Simulation summary

crystal & space group & theory & remark & result \\
\hline
orthorhombic Na₄C₄P₃N & Amm2 & CAM-B3LYP & doubtful: it includes the strain energy of another functional's geometry & energy relative to the Fmm2 ordering 0.241 meV/atom \\
tetragonal K₂TeBrCl₅ & I4mm & HSE & - & calculated bandgap energy 3.13 eV \\